First-principles data

Crystal, Symmetry, Case, Method, Result
alpha-quartz silicon dioxide, "P3221, trigonal", "(Zr_Si + O_i) complex, charge +2, spin 1, about C1 symmetry", HSE06, combined contribution of all oxygen atoms to the net spin magnetisation 1.98 electrons; combined contribution of all silicon atoms to the net spin magnetisation 0.02 electrons; combined contribution of all zirconium atoms to the net spin magnetisation 0.00 electrons
monoclinic ZrO2, P21/c, "vacancy of O, charge +1, spin 1/2, on the O site with 3 Zr at a mean 2.09 Å, about C1 symmetry", r2SCAN on HSE06 geometries, combined contribution of all oxygen atoms to the net spin magnetisation 0.32 electrons; combined contribution of all zirconium atoms to the net spin magnetisation 0.68 electrons
zincite (zinc(II) oxide), -, "V_Zn center, charge 0, spin 1, about Cs symmetry", r2SCAN on HSE06 geometries, combined contribution of all oxygen atoms to the net spin magnetisation 1.82 electrons; combined contribution of all zinc atoms to the net spin magnetisation 0.17 electrons
rutile titania, -, "V_O center, charge 0, spin 1, about C1 symmetry", PBEsol on HSE06 geometries, combined contribution of all oxygen atoms to the net spin magnetisation 0.06 electrons; combined contribution of all titanium atoms to the net spin magnetisation 1.94 electrons